Computed values

According to r²SCAN+rVV10 on rev-vdW-DF2 geometries, an ordered monolayer of the thiol C12H26S (R-SH → RS* + ½ H2, R = dodecyl) on bare Pd(111) (remark: this kind of calculation missed its lab check; r2SCAN+rVV10's magnetism here may be an artefact) has a coverage Γ of lowest E per molecule (tested at 3.81, 4.36 and 5.09) of 3.81 molecules/nm². According to optB88-vdW on rev-vdW-DF2 geometries, an ordered monolayer of the phosphonic acid C12H27O3P (R-PO(OH)2 → RPO3H* + H*, R = dodecyl, H* on a surface anion) on bare tetragonal SrTiO3(001), TiO2-ended (remark: this kind of calculation missed its lab check; at one density or more, a proton has passed between the heads, so the equation gives their average form) has a coverage Γ of lowest E per molecule (tested at 2.2, 3.3 and 4.95) of 3.30 molecules/nm².